Computed values

the gas-phase protolysis TiH2CpCl + H2 → TiH3Cp + HCl was studied in collision-limit rate theory on ωB97M-V//ωB97X-D3(BJ) (remark: this method missed its lab check on rates; no saddle was found, and the real rate may be far lower), where its log₁₀ of an upper limit to the reaction efficiency per collision at 100 °C in the high-pressure limit equals -26.8, its log₁₀ of an upper limit to the reaction efficiency per collision at 200 °C in the high-pressure limit equals -20.9, its log₁₀ of an upper limit to the reaction efficiency per collision at 300 °C in the high-pressure limit equals -17.1 and its log₁₀ of an upper limit to the reaction efficiency per collision at 400 °C in the high-pressure limit equals -14.4.
Within collision-limit rate theory on ωB97M-V//ωB97X-D3(BJ), the gas-phase ligand-exchange reaction Hf(CH3)F3 + Al(CH3)3 → Hf(CH3)2F2 + Al(CH3)2F (remark: not checked against measurements; no saddle was found, and the real rate may be far lower; the pair may be trapped as a complex) is found to have a log₁₀ of an upper limit to the reaction efficiency per collision at 100 °C in the high-pressure limit of -2.4, a log₁₀ of an upper limit to the reaction efficiency per collision at 200 °C in the high-pressure limit of -1.7, a log₁₀ of an upper limit to the reaction efficiency per collision at 300 °C in the high-pressure limit of -1.3 and a log₁₀ of an upper limit to the reaction efficiency per collision at 400 °C in the high-pressure limit of -1.0.